* 4H-SiC (space group P63mc), Sc on Si's site next to interstitial C, 4H polytype, charge +1, Cs symmetry, local vibrational mode: the only one, mainly a stretch of C-C: r²SCAN modal kinetic energy fraction (one C at 1.26 Å from the defect C) 0.51, fraction of the mode's kinetic energy localized on the defect's C atom 0.49, angle between the c axis and the displacement of the defect C atom 72 deg
* bare (110)-oriented molybdenum surface, ordered monolayer of the amine C18H39N (R-NH2 → RNH2*, R = octadecyl), areal density 4.09 nm⁻², 2-molecule supercell: BEEF-vdW on rev-vdW-DF2 geometries (remark: not checked against measurements) grafting energy per molecule from the vapour onto the ungrafted surface (favourable when negative) -1.86 eV, φ (uncoated substrate) 4.80 eV
* gaseous butylamine (BuNH2), C atom (bonded to 2 H, N and C), isolated-molecule calculation: HSE06 ΔSCF on r2SCAN+rVV10 geometries vacuum-referenced C 1s core-level binding energy calibrated against one experimental peak 291.29 eV, ΔBE(C 1s) vs. gas-phase CH4 (reference C bonded to 4 H) 0.45 eV
* the gas-phase reaction TiH(OEt)3 → Ti(OEt)2 + EtOH: transition-state theory on r2SCAN-D4//PBE0-D3(BJ) (remark: not checked against measurements; the saddle lies below the separated products; the program warned about an electronic state; the products need a change of spin) log10 of the first-order rate coefficient at the high-pressure limit, in s⁻¹, at 200 °C -13.9, log10 of the first-order rate coefficient at the high-pressure limit, in s⁻¹, at 300 °C -9.0, log10 of the first-order rate coefficient at the high-pressure limit, in s⁻¹, at 400 °C -5.7